First-principles data

[DFT-r2SCAN] ScSi4B18C in C2/m: 44 component of the elastic stiffness tensor in Voigt notation = 179 GPa, 55 component of the elastic stiffness tensor in Voigt notation = 180 GPa, 66 component of the elastic stiffness tensor in Voigt notation = 119 GPa, 15 component of the elastic stiffness tensor in Voigt notation = -3.9 GPa, 25 component of the elastic stiffness tensor in Voigt notation = -0.7 GPa, 35 component of the elastic stiffness tensor in Voigt notation = 32.8 GPa
[r2SCAN+rVV10] Tl2ReCl6 in Fm-3m: 11 component of the elastic stiffness tensor in Voigt notation = 35.2 GPa, 12 component of the elastic stiffness tensor in Voigt notation = 19.0 GPa, 44 component of the elastic stiffness tensor in Voigt notation = 14.5 GPa
[DFT-r2SCAN] CaO₆Pd₃ in Cmmm: 44 component of the elastic stiffness tensor in Voigt notation = 37.8 GPa, 55 component of the elastic stiffness tensor in Voigt notation = 51.4 GPa, 66 component of the elastic stiffness tensor in Voigt notation = 95.4 GPa
[r2SCAN+U] Bi₂CaFeO₆ in R3: 11 component of the elastic stiffness tensor in Voigt notation = 193 GPa, 12 component of the elastic stiffness tensor in Voigt notation = 122 GPa, 13 component of the elastic stiffness tensor in Voigt notation = 72.6 GPa, 33 component of the elastic stiffness tensor in Voigt notation = 132 GPa, 44 component of the elastic stiffness tensor in Voigt notation = 44.9 GPa, 14 component of the elastic stiffness tensor in Voigt notation = -3.8 GPa
[DFT-r2SCAN] Cr₃SiZr₂ in Cmcm: 44 component of the elastic stiffness tensor in Voigt notation = 60.2 GPa, 55 component of the elastic stiffness tensor in Voigt notation = 76.2 GPa, 66 component of the elastic stiffness tensor in Voigt notation = 62.8 GPa
[DFT-r2SCAN] VFe2Ni in P4/mmm: 11 component of the elastic stiffness tensor in Voigt notation = 218 GPa, 12 component of the elastic stiffness tensor in Voigt notation = 161 GPa, 13 component of the elastic stiffness tensor in Voigt notation = 143 GPa, 33 component of the elastic stiffness tensor in Voigt notation = 227 GPa, 44 component of the elastic stiffness tensor in Voigt notation = 138 GPa, 66 component of the elastic stiffness tensor in Voigt notation = 147 GPa
[DFT-r2SCAN] Au₂IrTi₂ in Cmmm (remark: elastically unstable): 11 component of the elastic stiffness tensor in Voigt notation = 261 GPa, 12 component of the elastic stiffness tensor in Voigt notation = 137 GPa, 13 component of the elastic stiffness tensor in Voigt notation = 102 GPa, 22 component of the elastic stiffness tensor in Voigt notation = 245 GPa, 23 component of the elastic stiffness tensor in Voigt notation = 118 GPa, 33 component of the elastic stiffness tensor in Voigt notation = 251 GPa
[DFT-r2SCAN] AlGa₂PdY in I-4m2: 11 component of the elastic stiffness tensor in Voigt notation = 153 GPa, 12 component of the elastic stiffness tensor in Voigt notation = 70.1 GPa, 13 component of the elastic stiffness tensor in Voigt notation = 80.1 GPa, 33 component of the elastic stiffness tensor in Voigt notation = 189 GPa, 44 component of the elastic stiffness tensor in Voigt notation = 51.2 GPa, 66 component of the elastic stiffness tensor in Voigt notation = 53.9 GPa